| Compound | Space group | System | Method | Remark | Result |
|---|---|---|---|---|---|
| ZnIn2Se4 | P-42m, no. 111 | - | r2SCAN | - | directional harmonic mean hole mass ⟨1/mh*⟩⁻¹ 0.339 m0; Hill shear modulus 21.51 GPa; VRH Young's modulus 54.83 GPa; elastic stiffness constant C11 57.95 GPa; elastic stiffness constant C12 32.28 GPa; elastic stiffness constant C13 32.04 GPa |
| TlCdSbCl6 | P312, no. 149 | - | PBEsol | - | directional harmonic mean hole mass ⟨1/mh*⟩⁻¹ 1.714 m0; Hill shear modulus 5.75 GPa; VRH Young's modulus 15.59 GPa; elastic stiffness constant C11 32.82 GPa; elastic stiffness constant C12 20.85 GPa |
| RbK3C4O4 | Amm2, no. 38 | - | r2SCAN | doubtful | directional harmonic mean hole mass ⟨1/mh*⟩⁻¹ 2.589 m0 |
| YTaN2O | Pnma | - | r2SCAN | doubtful | directional harmonic mean hole mass ⟨1/mh*⟩⁻¹ 0.327 m0 |
| Ag2InBS4 | I-4, no. 82 | - | PBEsol | - | directional harmonic mean hole mass ⟨1/mh*⟩⁻¹ 0.708 m0; Hill shear modulus 19.87 GPa; VRH Young's modulus 54.99 GPa; elastic stiffness constant C11 100.8 GPa; elastic stiffness constant C12 68.76 GPa |
| Cd2ZnSeTe2 | Cm | - | PBEsol | - | directional harmonic mean hole mass ⟨1/mh*⟩⁻¹ 0.151 m0; Hill shear modulus 17.78 GPa; VRH Young's modulus 47.52 GPa; νH 0.336; longitudinal wave velocity of the polycrystalline aggregate 3.521 km s⁻¹ |
| K5AuO2Te | P4/mmm, no. 123 | - | OFR2 | - | directional harmonic mean hole mass ⟨1/mh*⟩⁻¹ 1.966 m0 |
| NaAsS2 | C2/c, no. 15 | - | r2SCAN+rVV10 | - | directional harmonic mean hole mass ⟨1/mh*⟩⁻¹ 1.114 m0 |
| Si2Ge3C3 | Cm | - | PBEsol | - | directional harmonic mean hole mass ⟨1/mh*⟩⁻¹ 0.308 m0; Hill shear modulus 112.1 GPa; VRH Young's modulus 270.1 GPa; ΔE_mix vs. I-42m Si5C3 and I-42m Ge5C3 49.33 meV per atom; νH 0.204; empirically estimated Vickers hardness 16.93 GPa |
| Cs2Cu2Cd2Se3S | Cm, no. 8 | - | PBEsol | - | directional harmonic mean hole mass ⟨1/mh*⟩⁻¹ 1.063 m0; largest normal-mode wavenumber at the simulation cell's Brillouin-zone center 377.2 cm⁻¹ |
| Pb8SeS5Te2 | Fmm2, no. 42 | - | r2SCAN | doubtful | directional harmonic mean hole mass ⟨1/mh*⟩⁻¹ 0.184 m0 |
| Cs2PtF4BrCl | I4mm | - | PBEsol | - | directional harmonic mean hole mass ⟨1/mh*⟩⁻¹ 1.908 m0 |
| CaMgO4 | P21/c, no. 14 | - | PBEsol | doubtful | directional harmonic mean hole mass ⟨1/mh*⟩⁻¹ 1.937 m0 |
| ScSbS3 | P21/m, no. 11 | - | r2SCAN+D3(BJ) | - | directional harmonic mean hole mass ⟨1/mh*⟩⁻¹ 0.596 m0 |
| SiGe3S4Se4 | P1 | - | LDA | doubtful | directional harmonic mean hole mass ⟨1/mh*⟩⁻¹ 1.783 m0 |
| CaYAgTe3 | Cmcm | - | r2SCAN | - | directional harmonic mean hole mass ⟨1/mh*⟩⁻¹ 0.410 m0 |
| Nb3VO10 | Pm, no. 6 | - | SOGGA | - | directional harmonic mean hole mass ⟨1/mh*⟩⁻¹ 2.180 m0 |
| SrAsO3 | C2/m, no. 12 | - | PBEsol | doubtful | directional harmonic mean hole mass ⟨1/mh*⟩⁻¹ 0.682 m0 |
| SnGeSe2 | P21/c, no. 14 | freestanding sheet, 1 layer | LDA | - | directional harmonic mean hole mass ⟨1/mh*⟩⁻¹ 0.249 m0 |
| Ga2SeS | R3m | sheet, 4 layers | r2SCAN+D3(BJ) | - | directional harmonic mean hole mass ⟨1/mh*⟩⁻¹ 9.329 m0 |
| Sn2O3 | C2/m | sheet, 1 layer | rVV10 | - | directional harmonic mean hole mass ⟨1/mh*⟩⁻¹ 1.127 m0 |
| SnZnSSe | P3m1, no. 156 | freestanding sheet, 2 layers | r2SCAN+rVV10 | - | directional harmonic mean hole mass ⟨1/mh*⟩⁻¹ 2.171 m0 |
| MgCd3TeSe3 | R3m, no. 160 | - | r2SCAN | - | directional harmonic mean hole mass ⟨1/mh*⟩⁻¹ 0.324 m0; Hill shear modulus 15.16 GPa; VRH Young's modulus 41.16 GPa; ΔE_mix vs. P-43m MgCd3Te4 and P-43m MgCd3Se4 12.27 meV per atom; νH 0.357; longitudinal wave velocity of the polycrystalline aggregate 3.673 km s⁻¹ |
| Au2BrI | P42cm, no. 101 | - | r2SCAN+D3(BJ) | - | directional harmonic mean hole mass ⟨1/mh*⟩⁻¹ 0.585 m0 |